Task: estimate the HSEsol result for Zr$_2$TeO$_6$ (#14).
Answer: magnetic moment 0.00 μB/atom

Q: What does r2SCAN give for Na$_2$CaC$_2$O$_6$ (#81)?
A: The magnetic moment is 0.00 μB/atom.

Q: What does r2SCAN+rVV10 give for hcp Cd (P63/mmc)?
A: The magnetic moment is 0.00 μB/atom.

Q: What does r2SCAN give for ZrLaAs (#129) (remark: the magnetic order is undecided)?
A: The magnetic moment is 0.00 μB/atom.

Q: What does r2SCAN+U give for gallium vanadate (#2)?
A: The magnetic moment is 0.00 μB/atom.

Task: estimate the r2SCAN result for RhAl$_4$F$_{15}$ (#148).
Answer: magnetic moment 0.00 μB/atom

Q: What does r2SCAN+rVV10 give for magnesium carbonate (#63)?
A: The magnetic moment is 0.00 μB/atom.

Task: estimate the r2SCAN result for GaSi$_4$H$_3$Se (#11).
Answer: magnetic moment 0.00 μB/atom

Task: estimate the r2SCAN+rVV10 result for SrLiAs (#62).
Answer: magnetic moment 0.00 μB/atom

Task: estimate the r2SCAN result for Rb3InSb2 (Ibam).
Answer: magnetic moment 0.00 μB/atom

Task: estimate the r2SCAN+U result for PtNiBa$_2$O$_6$ (#225).
Answer: magnetic moment 0.40 μB/atom

Q: What does r2SCAN+U give for Pu$_6$CuRb$_5$Cl$_{36}$ (#146) (remark: the magnetic order is undecided)?
A: The magnetic moment is 0.12 μB/atom.